Computed values

Task: estimate the LDA result for the (110) facet of TiMo₄ (space group I4/m) (10.0 Å thick film).
Answer: density of states within about 0.2 eV of the Fermi level 0.953 states/eV per atom

Q: What does LDA give for the (101̄0) facet of silicon carbide (space group P6₃/mmc) (7.4 Å thick film)?
A: The density of states within about 0.2 eV of the Fermi level is 0.401 states/eV per atom.

Task: estimate the PBEsol result for the (100) facet of InSn (space group C2/m) (10.8 Å thick film).
Answer: density of states within about 0.2 eV of the Fermi level 0.471 states/eV per atom

Task: estimate the PBE result for the (001) surface of PtPdSi2 (space group P21/m) (12.1 Å film).
Answer: density of states within about 0.2 eV of the Fermi level 0.406 states/eV per atom

Q: What does MS2 give for TiSSe (space group P3m1)?
A: The density of states within about 0.2 eV of the Fermi level is 0.181 states/eV per atom.

Task: estimate the PBEsol result for TaWMoP3 (space group P3m1).
Answer: density of states within about 0.2 eV of the Fermi level 0.438 states/eV per atom, shear modulus (Hill average) 139.5 GPa, Young's modulus (Hill average) 349.6 GPa, elastic constant C11 344.6 GPa, elastic constant C12 137.8 GPa and elastic constant C13 178.0 GPa

Q: What does PBEsol give for the (11-20) surface of TiP-type HfP (space group P63/mmc) (9.1 Å film)?
A: The density of states within about 0.2 eV of the Fermi level is 0.496 states/eV per atom.

Task: estimate the r²SCAN result for copper.
Answer: density of states within about 0.2 eV of the Fermi level 0.282 states/eV per atom and mean Fermi velocity 11.54 10⁵ m/s

Q: What does r²SCAN give for the (112̄0) facet of TaWC (space group P3m1) (6.1 Å thick film)?
A: The density of states within about 0.2 eV of the Fermi level is 0.601 states/eV per atom.

Task: estimate the vdW-DF2 result for a two-dimensional crystal of tantalum disulfide (space group R3̄m) (layer count 2).
Answer: density of states within about 0.2 eV of the Fermi level 0.654 states/eV per atom

Task: estimate the LDA result for a film, in (110) orientation, of PtNiZn₂ (t_film ≈ 9 Å, surface ∥ parent {101}_tet).
Answer: density of states within about 0.2 eV of the Fermi level 0.391 states/eV per atom

Task: estimate the LDA result for the (112̄0) facet of TaNbC₂ (space group P6̄m2) (7.3 Å thick film).
Answer: density of states within about 0.2 eV of the Fermi level 0.522 states/eV per atom

Task: estimate the PBEsol result for TiPtSi₂ (space group Pmn2₁).
Answer: density of states within about 0.2 eV of the Fermi level 0.428 states/eV per atom

Task: estimate the PBEsol result for the (111) surface of L12 Ni3Fe (space group Pm-3m) (4.0 Å film) (remark: doubtful).
Answer: density of states within about 0.2 eV of the Fermi level 1.156 states/eV per atom and spin polarisation near the Fermi level -75.22 %

Q: What does PBEsol give for the (010) facet of TaNbP₂ (space group Pmm2) (14.9 Å thick film)?
A: The density of states within about 0.2 eV of the Fermi level is 0.381 states/eV per atom.

Q: What does PBE+rVV10L give for W₂GeSi₃ (space group Amm2) (remark: doubtful)?
A: The density of states within about 0.2 eV of the Fermi level is 0.123 states/eV per atom.

Task: estimate the PBE result for the (110) facet of TaRuNiAl (space group P4mm) (10.7 Å thick film).
Answer: density of states within about 0.2 eV of the Fermi level 0.874 states/eV per atom

Q: What does vdW-DF-cx give for the (0001) facet of Cu₃Sn (space group P6₃/mmc) (6.4 Å thick film)?
A: The density of states within about 0.2 eV of the Fermi level is 0.381 states/eV per atom.

Task: estimate the PBEsol result for a film, in (0001) orientation, of cerium(III) oxide (thickness: approx. 12 Å) (remark: doubtful).
Answer: density of states within about 0.2 eV of the Fermi level 1.840 states/eV per atom

Q: What does PBE give for the (112̄0) facet of CoAg (space group R3̄m) (9.5 Å thick film)?
A: The density of states within about 0.2 eV of the Fermi level is 1.093 states/eV per atom, the spin polarisation near the Fermi level is -69.44 % and the largest spin moment on one atom is 1.877 μB.

Q: What does LDA give for the (010) surface of GeCSi6 (space group Cm) (7.3 Å film)?
A: The density of states within about 0.2 eV of the Fermi level is 0.218 states/eV per atom.

Q: What does PBEsol give for the (001) facet of W₃Ge₂Si₄ (space group C2/m) (4.5 Å thick film)?
A: The density of states within about 0.2 eV of the Fermi level is 0.497 states/eV per atom.

Task: estimate the PBEsol result for the (100) facet of Pt₂GeSi (space group Pmn2₁) (7.3 Å thick film).
Answer: density of states within about 0.2 eV of the Fermi level 0.412 states/eV per atom

Task: estimate the PBEsol result for indium bismuthide (space group P4/nmm).
Answer: density of states within about 0.2 eV of the Fermi level 0.266 states/eV per atom

Q: What does PBE give for the (101̄0) facet of TaCu (space group R3̄m) (4.0 Å thick film)?
A: The density of states within about 0.2 eV of the Fermi level is 0.909 states/eV per atom.

Q: What does PBE give for Ta2NbC3 (space group P-3m1)?
A: The density of states within about 0.2 eV of the Fermi level is 0.309 states/eV per atom.

Task: estimate the PBEsol result for the (100) surface of rutile VO2 (space group P42/mnm) (11.3 Å film).
Answer: density of states within about 0.2 eV of the Fermi level 0.471 states/eV per atom, spin polarisation near the Fermi level 81.13 % and largest spin moment on one atom 0.915 μB

Task: estimate the LDA result for CuSnO2 (space group P4mm).
Answer: density of states within about 0.2 eV of the Fermi level 0.450 states/eV per atom and mean Fermi velocity 3.426 10⁵ m/s

Task: estimate the LDA result for a two-dimensional crystal of CoSnCl₆ (space group R3) (1 monolayer).
Answer: density of states within about 0.2 eV of the Fermi level 0.824 states/eV per atom, spin polarisation near the Fermi level -99.90 % and largest spin moment on one atom 2.445 μB

Q: What does PBEsol give for TiMoN2 (space group P-3m1)?
A: The density of states within about 0.2 eV of the Fermi level is 0.285 states/eV per atom and the mean Fermi velocity is 3.640 10⁵ m/s.

Q: What does PBE+D3(BJ) give for the (100) surface of MgCu2SnSe4 (space group C2/m) (6.3 Å film)?
A: The density of states within about 0.2 eV of the Fermi level is 0.443 states/eV per atom.

Task: estimate the RPBE result for HfZr₃ (space group P6̄m2).
Answer: density of states within about 0.2 eV of the Fermi level 0.950 states/eV per atom and mean Fermi velocity 3.119 10⁵ m/s